HSE06 gives RaSrCaFeS6 in F-43m (spins alternating (111) planes) a largest spin moment on one atom of 3.013 μB.
PET-OMAD-S (machine-learned potential) gives Ca2ZnAsSb in Cmc21 (remark: without LO-TO splitting) a highest zone-center phonon of 261 cm-1.
HSE06 predicts that Sb₂InSn in P4/mmm has a calculated band gap of 0.00 eV.
HISS predicts that MoCrSb4 in Cm (+2.4% biaxial strain in the (001) plane, other dimensions held) has a magnetic moment of 0.00 μB/atom.
MVS predicts that FePtF₆ in R-3 has a density of states within about 0.2 eV of the Fermi level of 0.317 states/eV per atom, a spin polarisation near the Fermi level of -100 % and a largest spin moment on one atom of 4.092 μB.
optB88-vdW predicts that CsLaTa₂O₆ in Fm-3m has a volume of 13.7 Å³/atom.
BLYP predicts that ZrO₂ in Pca2₁ has a hole mass (harmonic mean over directions) of 1.892 m_e.
G0W0+BSE gives Sr₂TiPbO₆ in R-3 a refractive index at 589 nm with excitons of 2.487.